Computed values

amorphous Ga-Zn-O with Ga:Zn = 2:1, Ga atom (bonded to 4 O; 3.89 Å from the defect) at interstitial H (charge -1; as H on metal; nearest metals Ga at 1.6 Å, Zn at 2.1 Å, Ga at 2.3 Å, Ga at 2.9 Å and Ga at 3.1 Å) by r²SCAN (remark: such values missed their lab check; a learned potential made the glass; usually not the lowest form at this charge; includes a lasting rearrangement of the glass) → ⁷¹Ga quadrupole coupling constant (C_Q) 9.4 MHz, EFG asymmetry parameter η 0.88
MoCl$_{5}$(ads) on surface-fluorinated wurtzite-structure ZnO(10-10) with 11.9 F per 100 Å², coverage 0.75 per nm², reacted: split into MoCl4 (on O and Zn) and Cl (on Zn), 1 Mo-Cl bond opened by HSE06-D3//r2SCAN+rVV10 (remark: not checked against measurements; the surface is metastable, as it has a lower form; other products may be lower) → reactive adsorption energy relative to the gas-phase molecule (negative = exothermic) -2.69 eV
amorphous In-Zn-O with In:Zn = 1:2, Zn atom (bonded to 4 O; 3.50 Å from the defect) at an O vacancy holding one H (charge +1; as H on metal; the missing O was bonded to 2 In and 1 Zn; nearest metals Zn at 1.8 Å, In at 2.0 Å, In at 2.3 Å, In at 3.2 Å and Zn at 3.5 Å) by HSE06 on r2SCAN geometries (remark: such values missed their lab check; a learned potential made the glass) → ⁶⁷Zn quadrupole coupling constant (C_Q) -24.5 MHz
conversion of surface-bound CH$_{3}$OH to surface-bound CH$_{2}$OH and one H adatom on Rh(211) with acac preadsorbed at an areal density of 1.7 nm⁻², 1.78 nm² cell, acac: acetylacetonate by optB88-vdW//rev-vdW-DF2 (remark: the same calculation in rev-vdW-DF2 missed its lab check on clean surfaces' barriers; the barrier may be too high, as the path starts above the reactants' lowest state; the clean surface's cell may differ in width) → difference in gas-referenced transition-state energy between the covered and clean surfaces (covered − clean) -0.02 eV